{"formula": "Sn2IrRuSr", "sg": "P4/nmm, #129", "xc": "r²SCAN", "electron occupation of the 5p subshell per tin atom": 2.7, "occupied Sn 5p band center relative to the Fermi level [eV]": -3.10}
{"formula": "GaY2Si2", "sg": "Immm, #71", "xc": "r²SCAN", "electron occupation of the 4d subshell per yttrium atom": 2.2, "occupied Y 4d band center relative to the Fermi level [eV]": -2.05, "electron occupation of the 4s subshell per gallium atom": 1.1, "occupied Ga 4s band center relative to the Fermi level [eV]": -6.43, "electron occupation of the 4p subshell per gallium atom": 2.2, "occupied Ga 4p band center relative to the Fermi level [eV]": -3.13}
{"formula": "Mo3TlFr2F12", "sg": "R-3m, #166", "xc": "r²SCAN+U", "electron occupation of the 2p subshell per fluorine atom": 5.6, "occupied F 2p band centre relative to the VBM [eV]": -4.61}
{"formula": "BaSr2MoN4", "sg": "Pmn21", "xc": "r²SCAN", "electron occupation of the 5p subshell per barium atom": 5.9, "occupied Ba 5p band centre relative to the VBM [eV]": -12.03, "electron occupation of the 4d subshell per molybdenum atom": 4.0, "occupied Mo 4d band centre relative to the VBM [eV]": -3.10, "electron occupation of the 2p subshell per nitrogen atom": 4.4, "occupied N 2p band centre relative to the VBM [eV]": -1.63}
{"formula": "AuTeSe4", "sg": "C2/m, #12", "xc": "r²SCAN+rVV10", "electron occupation of the 5d subshell per gold atom": 9.5, "occupied Au 5d band center relative to the Fermi level [eV]": -4.63, "electron occupation of the 5s subshell per tellurium atom": 2.0, "occupied Te 5s band center relative to the Fermi level [eV]": -11.44, "electron occupation of the 5p subshell per tellurium atom": 3.7, "occupied Te 5p band center relative to the Fermi level [eV]": -3.63}
{"formula": "Ga2Ca5As", "sg": "I4/mcm, #140", "xc": "r²SCAN", "electron occupation of the 4p subshell per arsenic atom": 4.9, "occupied As 4p band center relative to the Fermi level [eV]": -2.51}
{"formula": "Sc2RhPdAl4", "sg": "Amm2", "xc": "r²SCAN", "electron occupation of the 3p subshell per aluminum atom": 2.3, "occupied Al 3p band center relative to the Fermi level [eV]": -3.00}
{"formula": "Nb4Y5La7O28", "sg": "Pm, #6", "xc": "r²SCAN", "electron occupation of the 4d subshell per niobium atom": 2.5, "occupied Nb 4d band centre relative to the VBM [eV]": -3.56, "electron occupation of the 2p subshell per oxygen atom": 4.8, "occupied O 2p band centre relative to the VBM [eV]": -1.79}
{"formula": "NiFe4W", "sg": "F-43m, #216", "xc": "r²SCAN", "electron occupation of the 5d subshell per tungsten atom": 5.1, "occupied W 5d band center relative to the Fermi level [eV]": -2.99, "electron occupation of the 3d subshell per iron atom": 6.8, "occupied Fe 3d band center relative to the Fermi level [eV]": -2.66, "electron occupation of the 3d subshell per nickel atom": 8.8, "occupied Ni 3d band center relative to the Fermi level [eV]": -1.87}
{"formula": "PtNb2Si2", "sg": "C2/m, #12", "xc": "r²SCAN", "electron occupation of the 4d subshell per niobium atom": 4.4, "occupied Nb 4d band center relative to the Fermi level [eV]": -2.76, "electron occupation of the 5d subshell per platinum atom": 8.9, "occupied Pt 5d band center relative to the Fermi level [eV]": -4.95, "electron occupation of the 3p subshell per silicon atom": 2.9, "occupied Si 3p band center relative to the Fermi level [eV]": -4.61}
{"formula": "SnNb3B2", "sg": "P6_3/mmc, #194", "xc": "r²SCAN", "electron occupation of the 4d subshell per niobium atom": 4.1, "occupied Nb 4d band center relative to the Fermi level [eV]": -2.88, "electron occupation of the 5s subshell per tin atom": 1.3, "occupied Sn 5s band center relative to the Fermi level [eV]": -7.88, "electron occupation of the 5p subshell per tin atom": 2.6, "occupied Sn 5p band center relative to the Fermi level [eV]": -3.44}
{"formula": "In3PdSc4", "sg": "P4/mmm, #123", "xc": "r²SCAN", "electron occupation of the 5p subshell per indium atom": 2.5, "occupied In 5p band center relative to the Fermi level [eV]": -2.54}
{"formula": "CaLa2B10O19", "sg": "C2", "xc": "r²SCAN", "electron occupation of the 5d subshell per lanthanum atom": 1.1, "occupied La 5d band centre relative to the VBM [eV]": -2.70, "electron occupation of the 4f subshell per lanthanum atom": 0.2, "occupied La 4f band centre relative to the VBM [eV]": -1.75, "electron occupation of the 2p subshell per boron atom": 1.1, "occupied B 2p band centre relative to the VBM [eV]": -5.16}
{"formula": "PbCs2Cl2F2", "sg": "I4/mmm, #139", "xc": "r²SCAN+rVV10", "electron occupation of the 3p subshell per chlorine atom": 5.7, "occupied Cl 3p band centre relative to the VBM [eV]": -1.85, "electron occupation of the 2p subshell per fluorine atom": 5.7, "occupied F 2p band centre relative to the VBM [eV]": -3.45}
{"formula": "In6Au3Ca2", "sg": "P-62m, #189", "xc": "r²SCAN", "electron occupation of the 5d subshell per gold atom": 9.6, "occupied Au 5d band center relative to the Fermi level [eV]": -4.92, "electron occupation of the 5s subshell per indium atom": 1.2, "occupied In 5s band center relative to the Fermi level [eV]": -5.55, "electron occupation of the 5p subshell per indium atom": 2.3, "occupied In 5p band center relative to the Fermi level [eV]": -3.03}
{"formula": "Zn2Ga3Al", "sg": "Cmmm", "xc": "r²SCAN", "electron occupation of the 3p subshell per aluminum atom": 2.5, "occupied Al 3p band center relative to the Fermi level [eV]": -3.82}